DFT-r2SCAN gives Y2Co3Al (space group P63/mmc) a largest local moment of 1.73 μ_B, a volume magnetization μ<sub>0M</sub> of 0.46 T, a spin polarization ratio at the Fermi energy (absolute value) of 56 % and an energy gain of the FM state over the most stable alternative spin configuration of 5 meV per magnetic atom.